Relaxed structures from a DFT study of Li on Mg's site in MgO (Fm-3m)

They can include metastable forms, forms that only their symmetry keeps from distorting, and reference structures, such as a clean host or a free molecule. Many lattices were held, and may come from another functional. Learned potentials proposed many of the starting structures, and made any amorphous part.

A supercell with the defect (1 Li, 79 Mg and 80 O atoms, charge +1, net moment 2 μB), relaxed in HSE06:
160
Lattice="4.2038 8.4076 -8.4076 8.4076 8.4076 4.2038 8.4076 -8.4076 4.2038" pbc="T T T"
Mg 4.199 6.308 -6.325
O 6.313 6.305 -6.305
Mg 6.306 8.404 -6.309
Mg 12.61 0 -4.201
O 8.401 2.112 -4.206
Mg 10.515 2.115 -4.201
O 2.101 4.2 -4.2
Mg 4.206 4.205 -4.204
O 6.301 4.202 -4.208
Mg 8.406 4.204 -4.206
O 10.511 4.204 -4.202
O 4.2 6.305 -4.21
Mg 6.301 6.301 -4.211
O 8.405 6.3 -4.204
Mg 10.506 6.29 -4.205
O 12.617 6.3 -4.198
O 6.309 8.41 -4.206
Mg 8.398 8.383 -4.206
O 10.51 8.376 -4.202
Mg 10.514 10.386 -4.207
O 8.43 10.514 -4.204
O 12.586 10.523 -4.203
O 10.495 12.615 -4.208
Mg 6.312 0.001 -2.105
O 8.41 -0.007 -2.111
Mg 10.511 -0.004 -2.121
O 12.612 0 -2.103
O 2.103 2.099 -2.102
Mg 4.204 2.1 -2.103
O 6.306 2.097 -2.108
Mg 8.409 2.106 -2.1
O 10.507 2.107 -2.096
Mg 12.608 2.1 -2.104
O 14.719 2.105 -2.094
O 4.203 4.201 -2.105
Mg 6.304 4.2 -2.11
O 8.402 4.204 -2.1
Mg 10.503 4.2 -2.1
O 12.613 4.207 -2.096
Mg 14.71 4.2 -2.11
O 16.821 4.209 -2.09
O 6.303 6.305 -2.109
Mg 8.403 6.299 -2.106
O 10.501 6.301 -2.097
Mg 12.592 6.3 -2.11
O 14.723 6.304 -2.08
Mg 6.304 8.406 -2.106
O 8.407 8.407 -2.104
Mg 10.503 8.387 -2.093
O 12.608 8.405 -2.102
Mg 14.718 8.41 -2.102
O 16.817 8.399 -2.095
Mg 8.406 10.506 -2.095
O 10.507 10.524 -2.131
Mg 12.613 10.514 -2.104
O 14.711 10.506 -2.104
Mg 10.512 12.638 -2.067
O 12.604 12.611 -2.111
Mg 14.719 12.614 -2.1
Mg 6.309 -2.105 0.003
O 8.407 -2.103 0.005
Mg 10.513 -2.099 0.016
O 2.11 0.005 0.001
Mg 4.206 0.001 -0.002
O 6.31 -0.002 -0.002
Mg 8.412 0.003 0.002
O 10.507 -0.002 -0.003
Mg 12.607 -0.003 -0.006
Mg 2.102 2.099 0
O 4.21 2.102 0.002
Mg 6.307 2.099 -0.008
O 8.4 2.101 0.004
Mg 10.505 2.098 -0.002
O 12.614 2.104 0.001
Mg 14.702 2.09 -0.002
Mg 4.201 4.198 -0.01
O 6.302 4.203 -0.004
Mg 8.407 4.203 0
O 10.501 4.202 0.005
Mg 12.589 4.193 -0.001
O 14.721 4.224 -0.001
Mg 16.782 4.169 -0.001
Mg 6.304 6.304 -0.031
O 8.392 6.304 0.012
Mg 10.494 6.302 0.007
O 12.583 6.306 -0.002
Mg 14.592 6.309 -0.006
O 16.82 6.293 -0.006
Li 19.118 6.508 0.04
Mg 8.4 8.404 0.008
O 10.501 8.412 -0.004
Mg 12.592 8.417 -0.001
O 14.729 8.382 -0.003
Mg 16.843 8.453 0
O 18.914 8.453 0.003
Mg 10.506 10.511 0.007
O 12.61 10.504 -0.007
Mg 14.714 10.515 -0.003
Mg 6.306 -4.206 2.101
O 8.41 -4.205 2.103
Mg 10.51 -4.208 2.104
Mg 4.205 -2.107 2.101
O 6.308 -2.107 2.1
Mg 8.408 -2.107 2.105
O 10.509 -2.102 2.105
Mg 12.61 -2.103 2.096
O 4.211 0 2.104
Mg 6.307 -0.022 2.091
O 8.405 0.001 2.108
Mg 10.511 0.001 2.102
O 12.612 0 2.101
Mg 4.203 2.096 2.094
O 6.304 2.111 2.125
Mg 8.409 2.104 2.102
O 10.506 2.101 2.105
Mg 12.611 2.1 2.102
O 14.719 2.103 2.095
Mg 6.305 4.213 2.067
O 8.397 4.205 2.112
Mg 10.51 4.203 2.101
O 12.616 4.207 2.096
Mg 14.713 4.202 2.106
O 16.823 4.209 2.087
O 6.285 6.289 2.118
Mg 8.403 6.306 2.133
O 10.51 6.306 2.101
Mg 12.594 6.306 2.108
O 14.735 6.304 2.069
Mg 16.844 6.309 2.138
O 18.91 6.298 2.108
O 8.402 8.403 2.107
Mg 10.506 8.407 2.106
O 12.616 8.403 2.095
O 8.415 -6.301 4.207
Mg 8.409 -4.207 4.204
O 10.515 -4.202 4.208
Mg 10.51 -2.105 4.198
O 12.612 -2.103 4.2
Mg 8.418 -0.019 4.204
O 10.508 0 4.208
Mg 12.614 0.003 4.202
O 14.712 -0.01 4.212
Mg 10.517 2.102 4.204
O 12.616 2.098 4.201
Mg 14.714 2.1 4.208
O 16.816 2.101 4.2
Mg 8.45 4.231 4.205
O 10.521 4.198 4.202
Mg 12.616 4.202 4.203
O 14.718 4.206 4.196
Mg 16.813 4.2 4.212
O 8.452 6.302 4.206
Mg 10.52 6.311 4.207
O 12.622 6.306 4.196
Mg 12.619 -2.1 6.269
Mg 14.712 0.001 6.335
Mg 12.615 2.107 6.302
O 14.714 2.106 6.301
Mg 16.813 2.101 6.31
O 12.614 4.203 6.302
